When substitutional H on an O site (H_O) in amorphous InGaZnO<sub>4</sub> quenched at 3 K/ps (site mean) is calculated with r2SCAN + transition-state theory (remark: a learned potential made the glass; not checked against measurements; in r2SCAN it would probably ionise first at some sites), the common logarithm of the jump frequency in s⁻¹, lowest-barrier step from H on a metal to a hydroxyl group, charge +1, 100 °C is -2.6, the common logarithm of the jump frequency in s⁻¹, lowest-barrier step from H on a metal to a hydroxyl group, charge +1, 250 °C is 2.0 and the common logarithm of the jump frequency in s⁻¹, lowest-barrier step from H on a metal to a hydroxyl group, charge +1, 400 °C is 4.6. We ran HSE06 + transition-state theory with r2SCAN prefactors on H_i defect in amorphous In-Ga oxide, cation ratio In:Ga = 1:5 (site mean) (remark: a learned potential made the glass; not checked against measurements; a larger cell would probably lower r2SCAN's barrier at some sites) and found that its common logarithm of the jump frequency in s⁻¹, lowest-barrier step from H on a metal to a hydroxyl group, charge -1, 100 °C is -2.1, its common logarithm of the jump frequency in s⁻¹, lowest-barrier step from H on a metal to a hydroxyl group, charge -1, 250 °C is 2.3 and its common logarithm of the jump frequency in s⁻¹, lowest-barrier step from H on a metal to a hydroxyl group, charge -1, 400 °C is 4.9. We ran DD-PBE0 + transition-state theory with r2SCAN prefactors on an O vacancy that has trapped two H in amorphous In–Zn oxide of composition In:Zn = 1:3 (site mean) (remark: a learned potential made the glass; not checked against measurements; in r2SCAN it would probably ionise first at some sites; a larger cell would probably lower r2SCAN's barrier at most sites) and found that its decimal logarithm of the per-second rate of the lowest-barrier step from two metal-bonded H to H<sub>2</sub> at 100 °C, charge 0 is -3.1, its decimal logarithm of the per-second rate of the lowest-barrier step from two metal-bonded H to H<sub>2</sub> at 250 °C, charge 0 is 1.6 and its decimal logarithm of the per-second rate of the lowest-barrier step from two metal-bonded H to H<sub>2</sub> at 400 °C, charge 0 is 4.2.